DFT results

We ran HSE06 on an O monovacancy in ferroelectric orthorhombic hafnium oxide (energetically preferred configuration in each charge state) (remark: the supercell may bias an open shell's anisotropy; its two charges lie on unlike sites or axes; a charge isn't stable at this strain; not checked against measurements) and found that its thermodynamic transition level ε(+2/+1) relative to the valence band maximum under +2% biaxial strain in the (001) plane is 3.959 eV. We ran PBE0-D3(BJ) on the gas-phase reaction CuCp2 → CuCp + Cp and found that its r_min(Cu–C), leaving ligand, reactant is 2.054 Å, its longest Cu-C contact to the leaving ligand before dissociation, in the reactant is 2.528 Å, its Wiberg-Mayer bond order to the leaving group (total) is 0.68, its QTAIM charge of the leaving ligand in the reactant is -0.37 e and its electronic dissociation energy to unrelaxed fragments is 245 kJ mol⁻¹.